DFT results

Within DFT (LDA), the CoCaLiH6(110) surface (#216) (4.7 Å thick film) is found to have an ionization potential of 4.92 eV. The (010) surface of SrAl2TiO6 (C2/c) (11.0 Å film) was studied in DFT-PBEsol, where its ionization potential equals 6.53 eV. the Al2Ti(10-10) surface (#194) (13.2 Å thick film) was studied in r2SCAN+rVV10, where its calculated band gap equals 0.00 eV. A Pb_In center (site 1 of 2) in In3Te4 (#166) (1 in every 12 substituted) was studied in HSE06+D3(BJ), where its density of states within about 0.4 eV of the Fermi level equals 0.182 states/eV per atom. A Cu_Zn center in In2ZnTi (#123) (1 in every 8 substituted) was studied in DFT-r2SCAN, where its density of states within about 0.4 eV of the Fermi level equals 0.350 states/eV per atom. The (110) surface of Pb3SnSe3Te (P4mm) (15.7 Å film) was studied in DFT-PBEsol, where its electron affinity equals 4.02 eV. Within DFT-PBEsol, the TiCdInCl6(11-20) surface (#149) (13.2 Å thick film) is found to have a surface energy of 0.15 J/m2. Within DFT-PBEsol, a neutral V_S center in Sc4SeS3 (#221) (supercell size: 32 atoms) is found to have a density of states within about 0.4 eV of the Fermi level of 0.540 states/eV per atom.